{"formula": "InPb4Te5", "sg": "I4/mmm, no. 139", "xc": "GGA-PBE", "density of states within about 0.2 eV of the Fermi level [states/eV per atom]": 0.160}
{"formula": "NbRu2Al(1 1 0)", "sg": "P4/mmm, no. 123", "case": "film thickness 4.4 Å", "xc": "GGA-PBE", "density of states within about 0.2 eV of the Fermi level [states/eV per atom]": 0.994}
{"formula": "NiAg2Cu2Al5(0 1 0)", "sg": "Cm, no. 8", "case": "film thickness 8.2 Å", "xc": "GGA-PBEsol", "remark": "doubtful", "density of states within about 0.2 eV of the Fermi level [states/eV per atom]": 0.331}
{"formula": "B2 CoFe(1 1 0)", "case": "film thickness 12.1 Å", "xc": "GGA-PBEsol", "density of states within about 0.2 eV of the Fermi level [states/eV per atom]": 0.711, "spin polarisation near the Fermi level [%]": -61.53, "largest spin moment on one atom [μB]": 2.813}
{"formula": "B2 MgAu(1 1 0)", "case": "film thickness 18.7 Å", "xc": "r2SCAN+D4", "density of states within about 0.2 eV of the Fermi level [states/eV per atom]": 0.310}
{"formula": "TaAl(1 1 0)", "sg": "P4/mmm, no. 123", "case": "film thickness 9.9 Å", "xc": "GGA-PBEsol", "density of states within about 0.2 eV of the Fermi level [states/eV per atom]": 0.569}
{"formula": "TiPt3", "case": "thin (111)-oriented layer, ~9 Å thick, outermost Pt replaced by In", "xc": "GGA-PBE", "remark": "doubtful", "density of states within about 0.2 eV of the Fermi level [states/eV per atom]": 0.458}
{"formula": "HfZrC2(11-20)", "sg": "R-3m, no. 166", "case": "film thickness 6.6 Å", "xc": "GGA-PBE", "remark": "doubtful", "density of states within about 0.2 eV of the Fermi level [states/eV per atom]": 0.240}
{"formula": "indium monoarsenide (InAs)", "case": "thin (001)-oriented layer, ~14 Å thick, outermost As replaced by N", "xc": "GGA-PBE", "density of states within about 0.2 eV of the Fermi level [states/eV per atom]": 0.683}
{"formula": "PtSeTe", "sg": "P3m1, no. 156", "case": "isolated sheet, layer count 1", "xc": "GGA-PBE", "density of states within about 0.2 eV of the Fermi level [states/eV per atom]": 0.309}
{"formula": "zinc tin antimonide (ZnSnSb2)", "sg": "P-4m2, no. 115", "case": "(0 0 1) slab, film thickness 4.7 Å", "xc": "PBE+D3(BJ)", "remark": "doubtful", "density of states within about 0.2 eV of the Fermi level [states/eV per atom]": 0.304}
{"formula": "InScNBi", "sg": "P3m1, no. 156", "xc": "PW91", "density of states within about 0.2 eV of the Fermi level [states/eV per atom]": 0.429, "mean Fermi velocity [10⁵ m/s]": 4.118}
{"formula": "FeSb2", "case": "(010) film, about 10 Å thick", "xc": "WC", "density of states within about 0.2 eV of the Fermi level [states/eV per atom]": 0.797, "spin polarisation near the Fermi level [%]": -33.92, "largest spin moment on one atom [μB]": 1.989}
{"formula": "WGe2", "sg": "I4/mmm", "xc": "GGA-PBE", "density of states within about 0.2 eV of the Fermi level [states/eV per atom]": 0.280, "mean Fermi velocity [10⁵ m/s]": 4.635}
{"formula": "L12 TaCo3", "sg": "Pm-3m", "case": "(111) surface, 8.3 Å film", "xc": "r²SCAN", "density of states within about 0.2 eV of the Fermi level [states/eV per atom]": 1.261}
{"formula": "Zr2CN(10-10)", "sg": "R-3m, no. 166", "case": "film thickness 4.7 Å", "xc": "GGA-PBEsol", "density of states within about 0.2 eV of the Fermi level [states/eV per atom]": 0.561}
{"formula": "Ni2GeSi", "sg": "Pmc21", "case": "(010) surface, 5.7 Å film", "xc": "GGA-PBE", "density of states within about 0.2 eV of the Fermi level [states/eV per atom]": 0.645}
{"formula": "TlIn", "sg": "R-3m, no. 166", "xc": "revPBE", "density of states within about 0.2 eV of the Fermi level [states/eV per atom]": 0.541, "mean Fermi velocity [10⁵ m/s]": 10.79}
{"formula": "hcp Rh", "sg": "P63/mmc", "case": "(0001) surface, 11.0 Å film", "xc": "LDA", "density of states within about 0.2 eV of the Fermi level [states/eV per atom]": 1.761}
{"formula": "Ni2MnFe", "sg": "P4/mmm", "case": "(110) surface, 7.4 Å film", "xc": "GGA-PBE", "remark": "doubtful", "density of states within about 0.2 eV of the Fermi level [states/eV per atom]": 0.876, "spin polarisation near the Fermi level [%]": -48.44}
{"formula": "Hf2TiC3(10-10)", "sg": "P-3m1, no. 164", "case": "film thickness 5.5 Å", "xc": "r²SCAN", "density of states within about 0.2 eV of the Fermi level [states/eV per atom]": 0.429}
{"formula": "NbV2Si6(0 0 1)", "sg": "C222, no. 21", "case": "film thickness 19.2 Å", "xc": "GGA-PBEsol", "density of states within about 0.2 eV of the Fermi level [states/eV per atom]": 0.598}
{"formula": "TiTaGe2Si2(1 0 0)", "sg": "C2, no. 5", "case": "film thickness 8.5 Å", "xc": "rev-vdW-DF2", "density of states within about 0.2 eV of the Fermi level [states/eV per atom]": 0.513}
{"formula": "AgAl3", "case": "thin (100)-oriented layer, around 10 Å thick, {111} surface in the parent cubic setting", "xc": "LDA", "density of states within about 0.2 eV of the Fermi level [states/eV per atom]": 0.343}